NaBiHf2O6 (R3), neutral H interstitial, 40-atom cell, from the pure elements
functional: r2SCAN
defect formation enthalpy ΔH<sub>f</sub>: 1.58 eV

Mn<sub>4</sub>AuC<sub>2</sub>As (P-6m2, #187), Ti<sub>Mn</sub> defect (site 1 of 2), 1 of 16 replaced
functional: PBEsol+DMFT
largest screened d-shell local moment in the paramagnetic phase: 2.518 μB
maximum equal-time d-shell moment: 2.964 μB

Mg4GaSn, (101) film, about 11 Å thick ({111} on the underlying cubic axes)
functional: HSE06
remark: doubtful
density of electronic states g(E) within roughly 0.2 eV on either side of the Fermi level: 0.423 states/eV per atom

TiPtSe<sub>4</sub> (C2/m, #12)
functional: optB88-vdW
mean atomic volume: 22.4 A^3/atom